{"formula": "ordered Sc₀.₄Ga₀.₆N", "sg": "Imm2", "xc": "PET-OMat-S (machine-learned potential)", "Voigt–Reuss–Hill shear modulus [GPa]": 64.43, "polycrystalline Young's modulus (Hill) [GPa]": 168.8, "Poisson's ratio (Voigt–Reuss–Hill average)": 0.310, "polycrystalline P-wave velocity [km s⁻¹]": 7.019, "transverse wave speed c_T in a polycrystalline solid [km s⁻¹]": 3.682, "θ_D from elastic constants [K]": 522.8}